Calculated properties

At the r2SCAN on HSE06 geometries level, the Fe_Si defect in beta-SiC (3C polytype, charge +1, spin 1/2, about D2d symmetry, nucleus: Fe with 4 C at 1.89 to 1.90 Å, part of the defect and with the most spin) (remark: the ground state is unsure; may be spin-contaminated) shows a site spin magnetisation (Voronoi-cell integration) of 1.206 electrons.

At the binary-encounter-Bethe (BEB) theory on G0W0 levels//ωB97X-D3(BJ) level, gaseous Bi(SiH3)3 (name: tris(silyl)bismuth) (remark: not checked against measurements) shows a total EI cross section (70 eV) of 19.6 Å², a total EI cross section (100 eV) of 17.8 Å², a total EI cross section (200 eV) of 12.7 Å², a total EI cross section (500 eV) of 6.91 Å² and a total EI cross section (1000 eV) of 4.05 Å².

According to r²SCAN, vanadium at the B position in BN (#216) (q = +2) has an avg. Bader charge (4 N sites, 1.7 Å from defect center) of -1.81 e and an avg. Bader charge (11 B sites, 2.6 Å from defect center) of 2.20 e.

At the r2SCAN+rVV10 level, the reaction Sc-O + HF → Sc-F + H-O of one molecule with one Sc-O bond in amorphous phase of Sc₂O₃ (at one 2.45 Å bond picked as typical, with the attacked Sc bonded to 7 O, and the leaving O to 5 Sc at angles of 89°, 89°, 92° and 155° to the bond, in the product) (remark: a learned potential made the glass; other bonds change too; the molecule falls apart with no barrier; the attacked bond doesn't fully break) shows a leaving-group distance d(Sc–O_lg) at the attacked Sc of 2.81 angstrom, a distance of the molecule's fluorine atom from the attacked scandium atom of 2.34 angstrom, a distance between the attacking molecule's fluorine and the transferring hydrogen of 1.64 angstrom and an internuclear distance r from the migrating H to the leaving-group O of 0.98 angstrom.

According to LAK on r2SCAN geometries, an In atom (bonded to 5 O; 3.23 Å from the defect) at an O vacancy (charge +2; the missing O was bonded to 1 In, 1 Ga and 1 Zn; nearest metals Zn at 2.3 Å, In at 2.4 Å, Ga at 2.6 Å, In at 3.0 Å and In at 3.2 Å) in amorphous InGaZnO_x (In/Ga/Zn molar ratio 2/3/1) (remark: such values missed their lab check, which had only other elements; a learned potential made the glass; includes a lasting rearrangement of the glass) has a ¹¹⁵In NQCC (C_Q) of 187 MHz.

At the GGA-PBEsol level, the band of the antisymmetric Al-N stretch of N bonded to three Al and Hf (the 2nd highest in wavenumber of 3 such; one mode per cell) at the reacting site after the step Hf(NMe2)4 → Hf(NMe2)3* + NMe2* on adsorbate-free AlN(10-10) (A_cell = 0.9 nm²) (remark: the product may have lower forms) shows an average interatomic distance in the bonds that stretch of 1.897 angstrom.

At the ωB97M-V//ωB97X-D3(BJ) level, the exchange reaction WO₂(C₂H₅)Cl(g) + Zn(C₂H₅)₂(g) → WO₂(C₂H₅)₂(g) + Zn(C₂H₅)Cl(g) (remark: not checked against measurements) shows a heat of reaction ΔH at 298 K of -28.7 kJ mol⁻¹, a reaction free energy ΔG at 100 °C and 1 bar of -24.4 kJ mol⁻¹, a reaction free energy ΔG at 200 °C and 1 bar of -23.3 kJ mol⁻¹, a reaction free energy ΔG at 300 °C and 1 bar of -22.3 kJ mol⁻¹ and a reaction free energy ΔG at 400 °C and 1 bar of -21.2 kJ mol⁻¹.

At the r²SCAN level, a Ga atom (neighbours O at 1.80, 1.83 and 2.02 Å; H at 1.55 Å; nearest metal In at 2.99 Å; 1.55 Å from the defect) at an O vacancy holding two H (charge 0; as two H on metals; the missing O was bonded to 2 Ga; nearest metals Ga at 1.7 Å, Ga at 1.9 Å, Ga at 2.6 Å, In at 3.4 Å and In at 3.5 Å) in amorphous In-Ga oxide (In:Ga = 1:2) (remark: such values missed their lab check; a learned potential made the glass; includes a lasting rearrangement of the glass) shows a nuclear quadrupole coupling constant C_Q of ⁷¹Ga of 37.6 MHz and a ηQ of 0.61.

At the harmonic transition-state theory on RPBE//rev-vdW-DF2 level, NH₂* + O* -> NH* + OH* on Si/Ti-terminated C54 TiSi₂ (131) (lattice parameters a < b < c) (remark: a much lower path may exist) shows a log10 of the forward rate constant in s⁻¹ at 200 °C, per site at unit coverages of -0.6, a log10 of the forward rate constant in s⁻¹ at 300 °C, per site at unit coverages of 1.8, a log10 of the forward rate constant in s⁻¹ at 400 °C, per site at unit coverages of 3.5 and a 300 °C reverse rate constant per site at unit coverages, log10(k/s⁻¹) of 1.2.

At the LAK on r2SCAN geometries level, an O atom (bonded to 2 Ga and 2 Zn; 3.68 Å from the defect) at interstitial H (charge +1; as a hydroxyl; nearest metals Ga at 2.4 Å, Zn at 2.4 Å, Ga at 3.0 Å, Zn at 3.1 Å and Zn at 3.5 Å) in amorphous Ga-Zn-O with Ga:Zn = 1:1 (remark: such values missed their lab check; a learned potential made the glass) shows a ¹⁷O quadrupole coupling C_Q (eQV_zz/h) of 2.37 MHz.

According to LC-ωPBE-D3(BJ)/SMD//B3LYP-D4, the In-O cleavage reaction in the wet etch of In silicate by aqueous HF₂⁻ (model cluster In(OH)₂(H₂O)-OSi(OH)₃) (extra explicit waters: 3, etchant: 1 M, path: new group binds to the metal first) (remark: this method missed its lab check; includes the metal's uptake of water; the metal may hold too few waters; forms with a further bridge, which can be much lower, were left out) has a free energy of the pre-reaction complex with respect to the isolated reactants at 25 °C of -41.4 kJ mol⁻¹, a ΔG_TS1 relative to the sum of the isolated reactants (In–F bond making, T = 25 °C) of -15.7 kJ mol⁻¹, a Gibbs free energy of the first intermediate (bond intact, new non-water ligand on the metal) relative to the separated reactants at 25 °C of -56.8 kJ mol⁻¹, a ΔG_TS2 relative to the free reactants (In-F bond forming, T = 25 °C) of -21.9 kJ mol⁻¹, a ΔG(IM2) relative to isolated reactants (bond unbroken, new metal-bound group other than H₂O, T = 25 °C) of -56.5 kJ mol⁻¹ and a ΔG‡ of TS3 (step with 2 H transfers) with respect to the separated reactants at 25 °C of -38.6 kJ mol⁻¹.

At the r2SCAN ΔSCF on r2SCAN+rVV10 geometries level, a C atom (bonded to 3 F and C) of intact adsorbed CF3COOH on clean monoclinic HfO₂(-111) surface (adsorption density 0.76 nm⁻²) (remark: not checked against measurements; at best metastable, as a reacted form is lower; a bond of the surface opens) shows a chemical shift ΔEb of the carbon 1s binding energy relative to carbon bonded to 3 fluorine atoms and to carbon in CF₃COOH vapour of -2.08 eV, a ΔBE_initial-state(C 1s) vs. C bonded to 3 F and C in CF₃COOH(g) of -0.81 eV and a final-state contribution to the C 1s core-level shift relative to C bonded to 3 F and C in gas-phase CF₃COOH of -1.27 eV.

According to dielectric-dependent range-separated hybrid r2SCAN, Ta adatom on free-standing monolayer 2H-MoS₂ has a stable charge state, max. of 1 e and a minimum stable defect charge q_min of -1 e.

At the HSE level, vacancy-mediated S diffusion on the O sublattice in monoclinic Ga₂O₃ (path: the lowest for long-range travel along one line, charge 0) (remark: a rival form or path lies close; not checked against measurements) shows a migration volume ΔVm = ∂Em/∂P of 5.9 Å3, a strain derivative of the migration barrier for biaxial strain in the (001) plane (tensile positive) of -173 meV/% and a strain derivative of the migration barrier for uniaxial stress along [100] (tensile strain positive) of 4 meV/%.

According to r²SCAN, Be diffusion by exchange with a vacancy in tantalum carbide (Ta₂C) (#164) (replacing tantalum, with a tantalum-site vacancy as its partner) (remark: not checked against measurements) has a vacancy–solute binding energy, positive for attraction of 0.97 eV.

At the r2SCAN+rVV10 with HSE06 band edges level, the Tiᵢ defect in magnesium cadmium telluride (Mg₃CdTe₄) (#215) (alloy with an ordered atomic arrangement) (remark: a lower state may be missing; such peaks were too low in GaN) shows an emission peak energy for radiative electron capture in charge state +2 of 1.25 eV.